* Zr7Cr (space group Cmmm), on the lattice of Ta7Cr: PBEsol min. optical phonon freq. at Γ (imag. as negative) 73.57 cm^-1
* Ga₂Te₅ (space group No. 36): PET-MAD-S 1.6+D3(BJ) (machine-learned potential) G_Hill 13.03 GPa, Young's modulus (Voigt–Reuss–Hill average) 32.07 GPa, ω_max(Γ) of the simulation cell 250.2 cm^-1, Voigt-Reuss-Hill Poisson ratio ν_VRH 0.231
* Co₂SnY (space group No. 225): r2SCAN electronic density of states near the Fermi level (within about 0.2 eV) 0.887 states/eV per atom, Fermi velocity averaged over the Fermi surface 2.583 10⁵ m/s, spin polarisation near the Fermi level -34.49 %, largest single-site spin moment (m_max) 0.980 μB
* AgCoSn₂ (space group No. 164): r2SCAN+rVV10 cell volume per atom 19.3 Å³/atom
* MoNbW₄ (space group No. 12), at 4 GPa: LAK electronic density of states near the Fermi level (within about 0.2 eV) 0.344 states/eV per atom
* BaZrAu2Ga2 (space group Amm2): r2SCAN electronic density of states near the Fermi level (within about 0.4 eV) 0.379 states/eV per atom, ω_max(Γ) of the simulation cell 215.9 cm^-1
* AgAl₂GaZn (space group No. 107), on the lattice of MgZnGaAl2: LDA theoretical bandgap energy 0.00 eV
* BaP (space group No. 187): PET-OMat-S (machine-learned potential) average lattice thermal conductivity at 300 K 2.172 W/mK, phonon thermal conductivity perpendicular to the c-axis at 300 K 2.320 W/mK, c-axis lattice thermal conductivity at 300 K 1.876 W/mK, Tr(κ_L)/3 at 300 K with zero isotopic mass variance 2.179 W/mK